Relaxed structures from a DFT study of Hf on Al's site next to Zr on Al's site in Al2O3 (R-3c)

They can include metastable forms, forms that only their symmetry keeps from distorting, and reference structures, such as a clean host or a free molecule. Many lattices were held, and may come from another functional. Learned potentials proposed many of the starting structures, and made any amorphous part.

A supercell with the defect (74 Al, 1 Hf, 114 O and 1 Zr atoms, charge +1, net moment 1 μB), relaxed in HSE06:
190
Lattice="4.7596 10.9917 -4.3321 7.1393 -9.6178 -4.3321 -11.8989 -1.374 -4.3321" pbc="T T T"
Al 0.04 0.004 -11.1
Al 0.051 -2.791 -10.629
Al -2.367 1.439 -10.629
Al 2.406 1.382 -10.59
O -0.924 -4.14 -9.763
O -3.202 -3.036 -9.786
O 1.676 -2.874 -9.758
O -0.529 -1.256 -9.786
O 4.042 -1.262 -9.75
O -3.407 0.169 -9.786
O -0.711 1.27 -9.763
O -3.108 2.887 -9.759
O -0.924 4.127 -9.757
O -3.115 5.391 -9.755
O -3.112 -5.447 -9.738
O 1.515 0.027 -9.739
O 6.228 -0.001 -9.746
O 4.046 1.263 -9.747
O 1.655 2.856 -9.745
Zr -2.379 -1.374 -8.987
Al -4.78 -5.508 -8.913
Al 0.019 -5.509 -8.91
Al 2.402 -1.387 -8.913
Al 7.14 -1.385 -8.921
Al 4.766 2.747 -8.901
Al -4.759 2.773 -8.913
Al 0.002 2.771 -8.91
Al -2.401 6.868 -8.906
Al -4.757 -8.245 -8.428
Al -2.382 -4.251 -8.433
Al 2.401 -4.135 -8.441
Al 4.76 0.003 -8.428
Al 9.52 0 -8.421
Al -4.869 0.067 -8.433
Al 0.113 0.062 -8.433
Al -2.378 4.146 -8.441
Al 2.384 4.105 -8.416
Al -4.75 8.247 -8.432
O -3.829 -9.615 -7.588
O -1.653 -8.361 -7.574
O -6.411 -8.345 -7.591
O -4.035 -6.766 -7.576
O 0.733 -6.77 -7.58
O -6.222 -5.495 -7.595
O -1.444 -5.545 -7.573
O 3.309 -5.498 -7.586
O 0.763 -4.274 -7.591
O -4.04 -4.246 -7.58
O 5.489 -4.236 -7.588
O -1.553 -2.814 -7.574
O -6.462 -2.646 -7.591
O 3.112 -2.642 -7.596
O 7.856 -2.649 -7.612
O -4.039 -1.37 -7.574
O 0.939 -1.377 -7.58
O 5.674 -1.38 -7.591
O 10.438 -1.371 -7.56
O -6.459 -0.098 -7.573
O 3.118 -0.112 -7.575
O 7.873 -0.11 -7.56
O -1.546 0.061 -7.574
O -4.036 1.501 -7.58
O 0.765 1.521 -7.573
O 5.482 1.491 -7.588
O 10.248 1.48 -7.559
O 3.308 2.748 -7.574
O -6.22 2.756 -7.576
O -1.439 2.797 -7.59
O 8.058 2.765 -7.612
O -4.027 4.015 -7.595
O 0.737 4.019 -7.58
O 5.486 4.015 -7.581
O -6.4 5.603 -7.591
O -1.652 5.614 -7.587
O 3.109 5.6 -7.574
O -3.835 6.871 -7.588
O 0.921 6.858 -7.559
O -6.393 8.127 -7.612
O -1.658 8.131 -7.576
O -4.024 9.729 -7.582
Al 4.746 -2.763 -6.75
Al 9.504 -2.784 -6.768
Al 7.117 1.405 -6.768
Al -2.388 -6.891 -6.725
Al 2.38 -6.864 -6.736
Al -7.145 -6.85 -6.75
Al -4.874 -2.806 -6.733
Al 0.109 -2.819 -6.733
Al -7.152 1.391 -6.725
Al 2.402 1.377 -6.725
Al -2.372 1.503 -6.733
Al -4.738 5.491 -6.75
Al -0.005 5.492 -6.736
Al 4.762 5.496 -6.735
Al -2.38 9.616 -6.735
Al -4.757 -5.51 -6.259
Al -0.001 -5.526 -6.251
Al 4.759 -5.501 -6.263
Al -7.164 -1.358 -6.251
Al 2.391 -1.365 -6.26
Al 7.078 -1.397 -6.296
Al -9.524 2.721 -6.258
Al -4.772 2.753 -6.259
Al 0.027 2.761 -6.251
Al 4.74 2.766 -6.258
Al -2.375 6.871 -6.263
Al 7.136 6.872 -6.263
Al 2.381 -9.61 -6.243
Hf -2.379 -1.374 -6.235
Al 2.373 6.866 -6.243
O 4.033 -9.734 -5.414
O 1.649 -8.13 -5.411
O 6.405 -8.141 -5.415
O -0.923 -6.882 -5.405
O 3.838 -6.865 -5.424
O -3.107 -5.627 -5.411
O 1.65 -5.615 -5.415
O 6.407 -5.617 -5.417
O -5.532 -4.034 -5.425
O -0.71 -4.023 -5.398
O 4.029 -4.02 -5.424
O -3.385 -2.881 -5.379
O 1.5 -2.775 -5.425
O 6.194 -2.762 -5.426
O -8.067 -2.743 -5.415
O -10.245 -1.484 -5.411
O -5.507 -1.495 -5.399
O -0.571 -1.492 -5.379
O 4.027 -1.491 -5.425
O -7.877 0.118 -5.405
O 1.668 0.122 -5.411
O 6.396 0.123 -5.431
O -3.182 0.251 -5.38
O -10.447 1.36 -5.414
O -5.698 1.382 -5.411
O -0.92 1.395 -5.399
O 3.839 1.379 -5.412
O -7.872 2.635 -5.413
O 1.662 2.641 -5.405
O -3.106 2.686 -5.424
O 6.359 2.672 -5.406
O -5.482 4.232 -5.425
O -0.721 4.236 -5.415
O 4.022 4.246 -5.414
O -3.292 5.498 -5.424
O 1.458 5.493 -5.411
O 6.212 5.504 -5.418
O -0.732 6.755 -5.424
O 4.027 6.767 -5.415
O 1.654 8.359 -5.414
O 6.416 8.353 -5.424
O 3.834 9.618 -5.415
Al 4.751 -8.239 -4.589
Al 2.392 -4.14 -4.574
Al -9.523 -0.005 -4.569
Al 4.74 -0.01 -4.578
Al -2.37 4.141 -4.574
Al 2.378 4.127 -4.569
Al 4.769 8.249 -4.589
Al -2.367 -4.181 -4.537
Al -4.816 0.018 -4.537
Al 0.045 0.04 -4.537
Al 2.373 -6.864 -4.1
Al -4.781 -2.773 -4.065
Al 0.033 -2.755 -4.065
Al 4.739 -2.76 -4.109
Al -7.155 1.379 -4.084
Al -2.389 1.405 -4.065
Al 2.393 1.386 -4.084
Al -0.001 5.486 -4.1
Al 4.758 5.494 -4.096
O 3.107 -5.383 -3.257
O -1.65 -2.855 -3.266
O 3.104 -2.865 -3.254
O -4.026 -1.264 -3.266
O -1.461 -0.003 -3.266
O 3.108 5.375 -3.256
O 0.927 -4.128 -3.244
O 0.74 -1.259 -3.226
O -6.223 0.003 -3.242
O 3.291 0.003 -3.248
O -4.039 1.27 -3.226
O 0.736 1.266 -3.242
O -1.647 2.866 -3.244
O 3.106 2.864 -3.242
O 0.92 4.116 -3.249
Al -2.379 -1.374 -2.404
Al 2.386 -1.377 -2.404
Al 0 2.749 -2.403
Al 0.007 -0.004 -1.91
